Simulation summary

- amorphous In-Ga-Zn oxide (In:Ga:Zn = 1:1:4), O atom (neighbours Ga at 1.86 Å (which has 3 O), Zn at 1.94 Å (4 O), In at 2.05 Å (6 O); 3.19 Å from the defect) at an O vacancy holding one H (charge -1; as H on metal; the missing O was bonded to 1 Ga and 2 Zn; nearest metals Zn at 1.4 Å, Ga at 1.8 Å, Zn at 2.0 Å, Zn at 3.4 Å and In at 3.6 Å): DFT (r2SCAN) (remark: not checked against measurements; a learned potential made the glass; it may ionize in a larger cell; metals trap two of the electrons, and in HSE06 such forms are almost never as stable as charge +1; without the cell's charged background, about 0.2 eV higher per unit of positive charge; with the core hole its sign may differ) initial-state O 1s binding-energy shift (relative to its element's mean in the defect-free film) -0.75 eV, initial-state O 1s binding-energy shift (relative to the same atom without the defect) -0.39 eV
- a-InGaZnO4 (low density, 4.75 g/cc), O atom (bonded to 2 In, 1 Ga and 1 Zn; to 1 In, 1 Ga and 1 Zn without the defect; 3.23 Å from the defect) at an O vacancy (charge 0; the missing O was bonded to 2 In and 1 Ga; nearest metals Ga at 1.4 Å, In at 2.0 Å, In at 2.0 Å, Ga at 3.1 Å and Zn at 3.1 Å): DFT (r2SCAN) (remark: not checked against measurements; a learned potential made the glass; with the core hole its sign may differ) initial-state O 1s binding-energy shift (relative to its element's mean in the defect-free film) 0.05 eV, initial-state O 1s binding-energy shift (relative to the same atom without the defect) -0.16 eV
- amorphous gallium zinc oxide with an atomic Ga:Zn ratio of 1:2, O atom (bonded to 3 Ga and 1 Zn; 3.48 Å from the defect) at interstitial H (charge +1; as a hydroxyl; nearest metals Zn at 2.3 Å, Zn at 2.4 Å, Ga at 2.5 Å, Zn at 2.8 Å and Zn at 3.0 Å): DFT (r2SCAN) (remark: not checked against measurements; a learned potential made the glass; without the cell's charged background, about 0.2 eV higher per unit of positive charge; with the core hole its sign may differ) initial-state O 1s binding-energy shift (relative to its element's mean in the defect-free film) -0.17 eV, initial-state O 1s binding-energy shift (relative to the same atom without the defect) 0.07 eV
- amorphous In-Ga oxide (In:Ga = 3:1), O atom (bonded to 1 In and 2 Ga; 2.88 Å from the defect) at an O vacancy holding two H (charge 0; as two H on metals; the missing O was bonded to 2 In and 2 Ga; nearest metals Ga at 1.8 Å, In at 2.3 Å, Ga at 2.5 Å, In at 2.6 Å and Ga at 3.5 Å): DFT (r2SCAN) (remark: not checked against measurements; a learned potential made the glass; with the core hole its sign may differ) initial-state O 1s binding-energy shift (relative to its element's mean in the defect-free film) 0.01 eV, initial-state O 1s binding-energy shift (relative to the same atom without the defect) -0.08 eV
- amorphous Ga2O3, O atom (bonded to 3 Ga; 2.74 Å from the defect) at an O vacancy with one H 2.9 Å away (charge -1; as H on metal; the missing O was bonded to 3 Ga; the metals nearest to the vacant site are Ga at 1.3 Å, Ga at 1.6 Å, Ga at 2.6 Å, Ga at 3.5 Å and Ga at 3.5 Å): DFT (r2SCAN) (remark: not checked against measurements; a learned potential made the glass; metals trap two of the electrons; without the cell's charged background, about 0.2 eV higher per unit of positive charge; with the core hole its sign may differ) initial-state O 1s binding-energy shift (relative to its element's mean in the defect-free film) 0.19 eV, initial-state O 1s binding-energy shift (relative to the same atom without the defect) 0.48 eV
- a-In–Ga–Zn–O with cation ratio In:Ga:Zn = 2:1:3, O atom (bonded to 2 In, 1 Ga and 1 Zn; 3.93 Å from the defect) at interstitial H (charge +1; as a hydroxyl; nearest metals Zn at 2.4 Å, Zn at 2.4 Å, In at 2.5 Å, In at 2.6 Å and In at 2.7 Å): DFT (r2SCAN) (remark: not checked against measurements; a learned potential made the glass; without the cell's charged background, about 0.2 eV higher per unit of positive charge; with the core hole its sign may differ) initial-state O 1s binding-energy shift (relative to its element's mean in the defect-free film) 0.07 eV, initial-state O 1s binding-energy shift (relative to the same atom without the defect) 0.37 eV
- amorphous In-Zn oxide (In:Zn = 1:2), O atom (bonded to 1 In and 3 Zn; 2.81 Å from the defect) at an O vacancy holding two H (charge +2; as one H on metal and a hydroxyl; the missing O was bonded to 2 In and 1 Zn; nearest metals Zn at 1.9 Å, In at 2.0 Å, In at 2.0 Å, In at 3.2 Å and Zn at 3.9 Å): DFT (r2SCAN) (remark: not checked against measurements; a learned potential made the glass; without the cell's charged background, about 0.2 eV higher per unit of positive charge; with the core hole its sign may differ) initial-state O 1s binding-energy shift (relative to its element's mean in the defect-free film) 0.09 eV, initial-state O 1s binding-energy shift (relative to the same atom without the defect) 0.15 eV
- amorphous In-Zn oxide (In:Zn = 5:1), O atom (bonded to 4 In; to 3 In without the defect; 3.42 Å from the defect) at interstitial H (charge -1; as a hydroxyl; nearest metals Zn at 2.4 Å, In at 2.6 Å, In at 2.6 Å, In at 2.7 Å and In at 2.9 Å): DFT (r2SCAN) (remark: not checked against measurements; a learned potential made the glass; metals trap two of the electrons, and in HSE06 such forms are almost never as stable as charge +1; includes a lasting rearrangement of the glass; without the cell's charged background, about 0.2 eV higher per unit of positive charge; with the core hole its sign may differ) initial-state O 1s binding-energy shift (relative to its element's mean in the defect-free film) 0.17 eV, initial-state O 1s binding-energy shift (relative to the same atom without the defect) -0.04 eV
- amorphous In2O3, O atom (bonded to 3 In; 3.75 Å from the defect) at an O vacancy holding two H (charge 0; as two H on metals; the missing O was bonded to 4 In; nearest metals In at 2.0 Å, In at 2.2 Å, In at 2.3 Å, In at 2.4 Å and In at 3.3 Å): DFT (r2SCAN) (remark: not checked against measurements; a learned potential made the glass; with the core hole its sign may differ) initial-state O 1s binding-energy shift (relative to its element's mean in the defect-free film) -0.16 eV, initial-state O 1s binding-energy shift (relative to the same atom without the defect) -0.13 eV
- amorphous gallium zinc oxide with an atomic Ga:Zn ratio of 1:1, O atom (bonded to 1 Ga and 2 Zn; 3.60 Å from the defect) at an O vacancy holding two H (charge +2; as one H on metal and a hydroxyl; the missing O was bonded to 2 Ga and 1 Zn; nearest metals Zn at 1.7 Å, Ga at 1.8 Å, Ga at 3.0 Å, Ga at 3.1 Å and Ga at 3.6 Å): DFT (r2SCAN) (remark: not checked against measurements; a learned potential made the glass; includes a lasting rearrangement of the glass; without the cell's charged background, about 0.2 eV higher per unit of positive charge; with the core hole its sign may differ) initial-state O 1s binding-energy shift (relative to its element's mean in the defect-free film) -0.14 eV, initial-state O 1s binding-energy shift (relative to the same atom without the defect) -0.08 eV
- amorphous In-Zn oxide (In:Zn = 1:3), O atom (bonded to 1 In and 3 Zn; 3.60 Å from the defect) at an O vacancy holding one H (charge -1; as H on metal; the missing O was bonded to 1 In and 3 Zn; nearest metals In at 1.7 Å, Zn at 1.9 Å, Zn at 2.0 Å, Zn at 2.2 Å and Zn at 3.1 Å): DFT (r2SCAN) (remark: not checked against measurements; a learned potential made the glass; it may ionize in a larger cell; metals trap two of the electrons, and in HSE06 such forms are almost never as stable as charge +1; without the cell's charged background, about 0.2 eV higher per unit of positive charge; with the core hole its sign may differ) initial-state O 1s binding-energy shift (relative to its element's mean in the defect-free film) -0.49 eV, initial-state O 1s binding-energy shift (relative to the same atom without the defect) -0.29 eV
- a-In–Ga–Zn–O with cation ratio In:Ga:Zn = 1:2:1, O atom (bonded to 2 Ga and 1 Zn; 2.91 Å from the defect) at an O vacancy holding one H (charge -1; as H on metal; the missing O was bonded to 1 In and 2 Zn; nearest metals Zn at 1.7 Å, Zn at 1.9 Å, In at 2.3 Å, Ga at 3.3 Å and Ga at 3.7 Å): DFT (r2SCAN) (remark: not checked against measurements; a learned potential made the glass; metals trap two of the electrons, and in HSE06 such forms are almost never as stable as charge +1; without the cell's charged background, about 0.2 eV higher per unit of positive charge; with the core hole its sign may differ) initial-state O 1s binding-energy shift (relative to its element's mean in the defect-free film) 0.90 eV, initial-state O 1s binding-energy shift (relative to the same atom without the defect) 0.17 eV
- a-In–Ga–Zn–O with cation ratio In:Ga:Zn = 1:3:6, O atom (bonded to 2 Ga and 1 Zn; 2.41 Å from the defect) at interstitial H (charge -1; as H on metal; nearest metals Zn at 1.7 Å, Ga at 1.9 Å, Zn at 2.1 Å, Ga at 2.4 Å and Zn at 2.9 Å): DFT (r2SCAN) (remark: not checked against measurements; a learned potential made the glass; usually not the lowest form at this charge; without the cell's charged background, about 0.2 eV higher per unit of positive charge; with the core hole its sign may differ) initial-state O 1s binding-energy shift (relative to its element's mean in the defect-free film) 0.05 eV, initial-state O 1s binding-energy shift (relative to the same atom without the defect) -0.33 eV
- amorphous In-Ga oxide (In:Ga = 1:2), O atom (bonded to 1 In and 3 Ga; to 3 Ga without the defect; 3.11 Å from the defect) at interstitial H (charge -1; as a hydroxyl; nearest metals Ga at 2.5 Å, Ga at 2.5 Å, Ga at 2.5 Å, Ga at 2.6 Å and In at 2.8 Å): DFT (r2SCAN) (remark: not checked against measurements; a learned potential made the glass; metals trap two of the electrons, and in HSE06 such forms are almost never as stable as charge +1; includes a lasting rearrangement of the glass; without the cell's charged background, about 0.2 eV higher per unit of positive charge; with the core hole its sign may differ) initial-state O 1s binding-energy shift (relative to its element's mean in the defect-free film) 0.24 eV, initial-state O 1s binding-energy shift (relative to the same atom without the defect) -0.51 eV
- a-In–Ga–Zn–O with cation ratio In:Ga:Zn = 1:4:1, O atom (bonded to 3 Ga; 2.83 Å from the defect) at an O vacancy holding one H (charge +1; as H on metal; the missing O was bonded to 2 Ga and 1 Zn; nearest metals Zn at 1.6 Å, Ga at 1.7 Å, Ga at 3.1 Å, Ga at 3.1 Å and Ga at 3.3 Å): DFT (r2SCAN) (remark: not checked against measurements; a learned potential made the glass; without the cell's charged background, about 0.2 eV higher per unit of positive charge; with the core hole its sign may differ) initial-state O 1s binding-energy shift (relative to its element's mean in the defect-free film) 0.36 eV, initial-state O 1s binding-energy shift (relative to the same atom without the defect) -0.21 eV
- amorphous indium gallium oxide with an atomic In:Ga ratio of 2:1, O atom (bonded to 3 In and 1 Ga; 3.58 Å from the defect) at an O vacancy (charge +2; the missing O was bonded to 2 In and 2 Ga; nearest metals In at 1.8 Å, Ga at 2.1 Å, In at 2.2 Å, Ga at 2.6 Å and Ga at 3.4 Å): DFT (r2SCAN) (remark: not checked against measurements; a learned potential made the glass; includes a lasting rearrangement of the glass; without the cell's charged background, about 0.2 eV higher per unit of positive charge; with the core hole its sign may differ) initial-state O 1s binding-energy shift (relative to its element's mean in the defect-free film) -0.33 eV, initial-state O 1s binding-energy shift (relative to the same atom without the defect) -0.48 eV